{"compound": "gaseous Sn(SH)2", "system": "name: bis(sulfanyl)tin", "method": "B2GP-PLYP-D3(BJ)//ωB97X-D3(BJ)", "remark": "not checked against measurements", "vertical ionisation energy (VIE) [eV]": 9.03, "adiabatic IP [eV]": 8.81, "vertical electron affinity EA_v [eV]": 0.78, "AEA [eV]": 1.11, "vertical detachment energy of the anion [eV]": 1.45}
{"compound": "gaseous TaMeCl2", "system": "name: dichloro(methyl)tantalum", "method": "B2GP-PLYP-D3(BJ)//ωB97X-D3(BJ)", "remark": "not checked against measurements; a ground state's spin is unsure", "vertical ionisation energy (VIE) [eV]": 7.39, "adiabatic IP [eV]": 7.06, "vertical electron affinity EA_v [eV]": 1.03, "AEA [eV]": 1.12, "vertical detachment energy of the anion [eV]": 1.32}
{"compound": "gaseous InMe(NMe2)", "system": "name: (dimethylamido)(methyl)indium", "method": "ωB97M-V//ωB97X-D3(BJ)", "remark": "not checked against measurements", "vertical ionisation energy (VIE) [eV]": 7.24, "adiabatic IP [eV]": 6.10, "vertical electron affinity EA_v [eV]": 1.16, "AEA [eV]": 1.62, "vertical detachment energy of the anion [eV]": 1.88}
{"compound": "gaseous BrO2", "system": "name: bromine dioxide", "method": "r²SCAN-D4//ωB97X-D3(BJ)", "remark": "not checked against measurements", "vertical ionisation energy (VIE) [eV]": 10.49, "adiabatic IP [eV]": 10.48, "vertical electron affinity EA_v [eV]": 1.85, "AEA [eV]": 2.20, "vertical detachment energy of the anion [eV]": 2.24}
{"compound": "gaseous Mo(C4H6)", "system": "name: (butadiene)molybdenum", "method": "PBE0-D3(BJ)//ωB97X-D3(BJ)", "remark": "not checked against measurements; a ground state's spin is unsure", "vertical ionisation energy (VIE) [eV]": 5.94, "adiabatic IP [eV]": 5.69, "vertical electron affinity EA_v [eV]": 0.63, "AEA [eV]": 0.66, "vertical detachment energy of the anion [eV]": 0.76}
{"compound": "gaseous GaH2Et", "system": "name: ethyldihydridogallium", "method": "r²SCAN-D4//ωB97X-D3(BJ)", "remark": "this method's mean absolute error is over its lab check's limit", "vertical ionisation energy (VIE) [eV]": 9.49}
{"compound": "gaseous cyclopentanone", "method": "PBE0-D3(BJ)//ωB97X-D3(BJ)", "vertical ionisation energy (VIE) [eV]": 9.14, "adiabatic IP [eV]": 8.99}
{"compound": "gaseous RuBr", "system": "name: ruthenium monobromide", "method": "B2GP-PLYP-D3(BJ)//ωB97X-D3(BJ)", "remark": "not checked against measurements; includes a large, rough spin-orbit shift", "vertical ionisation energy (VIE) [eV]": 8.20, "adiabatic IP [eV]": 8.09, "AEA [eV]": 1.41}
{"compound": "gaseous Pd(acac)2", "system": "name: bis(acetylacetonato)palladium", "method": "B2GP-PLYP-D3(BJ)//ωB97X-D3(BJ)", "remark": "not checked against measurements", "vertical ionisation energy (VIE) [eV]": 8.19, "adiabatic IP [eV]": 7.88, "AEA [eV]": 1.06, "vertical detachment energy of the anion [eV]": 2.39}
{"compound": "gaseous YH2(NH2)", "system": "name: amidodihydridoyttrium", "method": "B2GP-PLYP-D3(BJ)//ωB97X-D3(BJ)", "remark": "not checked against measurements", "vertical ionisation energy (VIE) [eV]": 8.96, "IP_ad (cation rearranges during geometry optimization) [eV]": 6.82, "vertical electron affinity EA_v [eV]": 0.29, "AEA [eV]": 0.59, "vertical detachment energy of the anion [eV]": 0.73}
{"compound": "gaseous Ir(acac)(C4H6)", "system": "name: (acetylacetonato)(butadiene)iridium", "method": "B2GP-PLYP-D3(BJ)//ωB97X-D3(BJ)", "remark": "not checked against measurements", "vertical ionisation energy (VIE) [eV]": 7.36, "adiabatic IP [eV]": 7.19, "AEA [eV]": 0.07, "vertical detachment energy of the anion [eV]": 0.27}
{"compound": "gaseous MoCl(OH)", "system": "name: chloro(hydroxo)molybdenum", "method": "PBE0-D3(BJ)//ωB97X-D3(BJ)", "remark": "not checked against measurements", "vertical ionisation energy (VIE) [eV]": 8.31, "adiabatic IP [eV]": 7.89, "vertical electron affinity EA_v [eV]": 0.77, "AEA [eV]": 1.48, "vertical detachment energy of the anion [eV]": 2.01}